Computed values

r²SCAN+rVV10 gives the etch step (*Si)2(*SiF)Si• + CF4(g) → (*Si)2(*SiF)SiF + CF3(g) (the dangling bond taking F from CF4) on Si(100)(2×1)-F, one F atop each dimer atom (surface unit cell of 1.18 nm²) a Si-F distance at the transition state (a bond that the reaction forms) of 1.92 Å, a F-C distance at the transition state (a bond that the reaction breaks) of 1.72 Å and a lower bound on the transition state's imaginary frequency of 629 cm-1. r²SCAN+rVV10 predicts that the etch step (*O)2SiF2 + HF(g) + HF(g) → (*O)SiF3 + *OH + HF(g) (HF breaking the Si-O back bond, with a second HF as the proton's relay; once the site has reacted with 1 HF) on α-cristobalite SiO2(101) with 4.9 F per nm² (1.63 nm² cell) has a Si-F distance at the transition state (a bond that the reaction forms) of 1.88 Å, a F-H distance at the transition state (a bond that the reaction forms) of 1.22 Å, a O-H distance at the transition state (a bond that the reaction forms) of 1.26 Å, a F-H distance at the transition state (a bond that the reaction breaks, shorter of two) of 1.08 Å, a F-H distance at the transition state (a bond that the reaction breaks, longer of two) of 1.10 Å and a Si-O distance at the transition state (a bond that the reaction breaks) of 1.78 Å. r²SCAN+rVV10 gives the etch step (*N)2(*NH)SiF + HF(g) → (*N)2SiF2···*NH2 (HF adding across the Si-N back bond (to *NH); biaxially strained by -2%) on β-Si3N4(0001) with 6.0 NH2 and 6.0 NH per nm² (1.44 nm² cell) a Si-F distance at the transition state (a bond that the reaction forms) of 2.28 Å, a N-H distance at the transition state (a bond that the reaction forms) of 1.04 Å, a F-H distance at the transition state (a bond that the reaction breaks) of 1.56 Å and a lower bound on the transition state's imaginary frequency of 258 cm-1. r²SCAN+rVV10 predicts that the etch step (*Ge)2(*GeH)SiF + HF(g) → (*Ge)2SiF2 + *GeH2 (HF breaking the Si-Ge dimer bond) on Si0.5Ge0.5(100)-(2×1) surface, each dimer atom capped by one H (initial first coordination shell of one Si: F at 1.61 Å and Ge at 2.38, 2.39, 2.45 Å, in-plane cell area 1.22 nm²) (remark: one random arrangement of the alloy) has a Si-F distance at the transition state (a bond that the reaction forms) of 2.06 Å, a Ge-H distance at the transition state (a bond that the reaction forms) of 2.08 Å, a F-H distance at the transition state (a bond that the reaction breaks) of 1.00 Å, a Si-Ge distance at the transition state (a bond that the reaction breaks) of 2.98 Å and a lower bound on the transition state's imaginary frequency of 264 cm-1.